Formula & Symmetry & Case & Functional & Ionization energy [eV] \\
\hline
IrF3 & R-3c & (10-10) surface, 7.1 Å film & r2SCAN+rVV10 & 6.32 \\